First-principles data

Q: What does PET-MAD-S 1.6 (machine-learned potential) give for ordered MgSe₀.₇₅Te₀.₂₅ (P3m1)?
A: The bulk modulus is 44 GPa.

Q: What does SevenNet-0 (machine-learned potential) give for Ge₂HfSi₂Ta (C2)?
A: The bulk modulus is 147 GPa.

Q: What does PET-OMat-S (machine-learned potential) give for N₂ScY (I4₁/amd)?
A: The bulk modulus is 172 GPa.

Task: estimate the MACE-MPA-0 (machine-learned potential) result for Cl₆Cs₂PbSn (P4/mmm).
Answer: bulk modulus 22 GPa